Calculated properties

| compound | symmetry | system | method | result |
|---|---|---|---|---|
| ScCoPdAl(110) surface | F-43m | d_slab = 6.5 Å | GGA-PBEsol | computed VBM–CBM gap 0.0 eV |
| Sr2PdZn(11-20) surface | R3m | d_slab = 6.6 Å | r²SCAN | surface energy γ 0.7 J/m² |
| MgTaRu2(110) surface | Fm-3m | d_slab = 8.8 Å | r²SCAN | surface energy γ 2.4 J/m² |
| CaYS2 | C2/m | - | SG4 | atomic volume 21 Å³ per atom |